Calculated properties

| Formula | Symmetry | System | Method | Remark | Principal ²⁹Si hyperfine value (smallest in size) [MHz] | Principal ²⁹Si hyperfine value (middle in size) [MHz] | Principal ²⁹Si hyperfine value (largest in size) [MHz] |
|---|---|---|---|---|---|---|---|
| diamond cubic Si | Fd-3m | B on Si's site next to interstitial Mn, charge 0, spin 2, about Cs symmetry, nucleus: Si with 4 Si at 2.35 to 2.46 Å and 1 Mn at 2.46 Å, 2.46 Å from the atom with the most spin, mean of 2 alike | HSE06 | the isotropic part lacks core polarization | 2.71 | 5.09 | 8.07 |
| 4H-SiC | - | N_C–F_C complex, 4H polytype, charge -1, spin 1/2, on the hexagonal site of C and the quasi-cubic site of C, about C1 symmetry, nucleus: Si with 3 C at 1.88 to 1.96 Å and 1 F at 2.01 Å, with the most spin | HSE06 | the isotropic part lacks core polarization | -324 | -327 | -412 |